Calculated properties

Q: What does DFT-PBEsol give for MnW3B8 (Pm)?
A: The near-Fermi-level density of states (DOS, window half-width ≈ 0.4 eV) is 0.332 states/eV per atom, the electron spin polarization in an energy window around E$_F$ is 3.35 %, the maximum local spin moment is 0.850 μB and the mixing energy relative to MnB$_2$ and WB$_2$ in the R-3m structure is 21.03 meV per atom.

Task: estimate the HSEsol result for a two-dimensional crystal of As5 P1 (Aem2) (number of layers: 2) (remark: doubtful).
Answer: valence band maximum below the vacuum level 4.56 eV

Q: What does PET-OMat-S+D3(BJ) (machine-learned potential) give for In2Al2GaAs4Sb (Imm2)?
A: The bulk elastic modulus is 60 GPa.

Q: What does TPSS give for In1 Pd2 Sb1 (P-6m2)?
A: The near-Fermi-level density of states (DOS, window half-width ≈ 0.4 eV) is 0.484 states/eV per atom.

Task: estimate the HISS result for YPd2Sn (P63/mmc).
Answer: theoretical energy band gap 0.00 eV
When YPd2Sn (D0_3 (BiF3 type), Fm-3m) is measured, the band gap is 0 eV (a metal, no gap).

Q: What does DFT (LDA) give for Ba1 Mn1 P2 S8(10-10) surface (P-3) (10.0 Å thick film)?
A: The net magnetization is 0.25 Bohr magnetons per atom.

Task: estimate the HSE06@PBE result for a sulfur substitutional on oxygen (SO) (site 1 of 3) in Mo1 O4 Rb2 (C2/m) (1-in-16 replacement).
Answer: theoretical widest gap in the density of states around E$_F$ 4.742 eV and theoretical gap between the highest occupied and lowest unoccupied levels 4.742 eV

Task: estimate the r²SCAN-L result for a (110) slab of Cr1 Nb1 Ru1 Ta1 (t ≈ 11 Å, outermost Cr atoms replaced with Mn) (remark: doubtful).
Answer: near-Fermi-level density of states (DOS, window half-width ≈ 0.2 eV) 0.760 states/eV per atom